| Formula | Symmetry | Case | Theory | Result |
|---|---|---|---|---|
| RbSbF₆ | R3̄, No. 148 | - | r²SCAN+rVV10 | density ρ 4.35 g/cm3; formation energy ΔE_cp relative to the most competing phases -271 meV atom⁻¹; atomisation energy per atom 3.95 eV per atom |
| NbMoO₄ | I4₁md, No. 109 | - | r²SCAN+U | mean atomic volume 12 Å³/atom |
| Ca₂Bi₂O₇ | Fd3̄m, No. 227 | - | DFT (r2SCAN) | mean atomic volume 14 Å³/atom |
| ReCl6 | Fm-3m | - | DFT (r2SCAN) | mean atomic volume 32 Å³/atom |
| CsMnCl₃ | Pm3̄m, No. 221 | - | PBEsol+DMFT at 600 K | minimum of the magnetic-ion character at the VBM and at the CBM (DMFT, 0 if gapless or if the gap is set by a wide band) 0.0 %; mean long-time local moment on manganese in dynamical mean-field theory 4.9 μB |
| KReO2F4 | P-421m | - | DD-r²SCANH with spin-orbit coupling | E_g^dir − E_g (DD-r2SCANH) 0.00 eV |
| YBr | P2₁/m, No. 11 | - | r²SCAN+D4 | computed E_g 0.0 eV |
| LaSbSe | Pnma, No. 62 | - | vdW-DF3-opt2 | density ρ 6.64 g/cm3; formation energy ΔE_cp relative to the most competing phases 125 meV atom⁻¹ |
| Ir₂B₃ | P6₃/mmc, No. 194 | spin polarisation off | DFT (r2SCAN) | mean atomic volume 10 Å³/atom |
| CaRhIn₂ | Cmcm, No. 63 | - | DFT (r2SCAN) | modulus of rigidity (G) 25 GPa; Young's modulus 66 GPa |
| CdAl₂Se₄ | Pmm2, No. 25 | - | DFT (r2SCAN) | formation enthalpy -0.9 eV per atom |
| Cs5Tl4I9 | I4/mmm | - | DFT (PBE) | mean atomic volume 84 Å³/atom |